MnIr(112)/NiSi3P4(101) by r²SCAN+rVV10 (remark: this method failed a lab check: work of separation) → work of interfacial separation 3.33 J m-2